Simulation summary

isolated system of one neutral iron atom and one neutral antimony atom, lowest-energy electronic solution found, classical scattering integral over the repulsive part of the pair potential, energy as ECM
functional: scalar-relativistic MP2
remark: not checked against measurements; less sure, as one determinant describes the pair poorly
momentum-transport cross section for collisions at 100 eV: 4.39 Å²
momentum-transport cross section for collisions at 300 eV: 2.79 Å²

a-InGaO (In:Ga = 1:1), O atom (bonded to 1 In and 2 Ga; to 2 In and 2 Ga without the defect; 2.47 Å from the defect) at an O vacancy holding two H (charge 0; as two H on metals; the missing O was bonded to 1 In and 2 Ga; nearest metals Ga at 1.8 Å, In at 2.1 Å, Ga at 2.9 Å, Ga at 3.0 Å and Ga at 3.3 Å)
functional: r2SCAN
remark: such values missed their lab check; a learned potential made the glass; includes a lasting rearrangement of the glass
NQCC C_Q for ¹⁷O: 5.28 MHz
asymmetry parameter of the nuclear quadrupole interaction: 0.53